Compound; Symmetry; Theory; Zr quadrupolar coupling constant CQ (absolute value) [MHz]; Zr NQR frequency ν_NQR (highest line) [MHz]; zz component of the S electric-field-gradient tensor in its principal axis system [×10²¹ V/m²]; EFG asymmetry parameter η at the S site; S quadrupolar coupling constant CQ (absolute value) [MHz]; S NQR frequency ν_NQR (highest line) [MHz]
Cs2Cu2ZrS4; C222; r2SCAN+rVV10; 27.0; 8.11; 6.11; 0.62; 10.3; 5.45